Calculated properties

La2PdPt3Zn4 (space group P-4m2); DFT-r2SCAN; shear modulus μ: 22.5 GPa; elastic modulus (E): 63.5 GPa; negative ratio of transverse to axial strain: 0.41; ρ: 10.6 g/cm^3; bulk modulus: 114 GPa; A^U: 0.33
Bi2Sr2Te5 (space group #164); r²SCAN+rVV10; shear modulus μ: 19.7 GPa; elastic modulus (E): 49.2 GPa; negative ratio of transverse to axial strain: 0.25; ρ: 6.32 g/cm^3; bulk modulus: 31.6 GPa; A^U: 1.6
La2NHTe (space group #119); DFT-r2SCAN; shear modulus μ: 34.7 GPa; elastic modulus (E): 88.8 GPa; negative ratio of transverse to axial strain: 0.28; ρ: 6.34 g/cm^3; bulk modulus: 66.1 GPa; A^U: 0.42
Al4Ag6Sr (space group #187); DFT-r2SCAN; shear modulus μ: 27.1 GPa; elastic modulus (E): 73.0 GPa; negative ratio of transverse to axial strain: 0.35; ρ: 6.68 g/cm^3; bulk modulus: 80.0 GPa; A^U: 0.37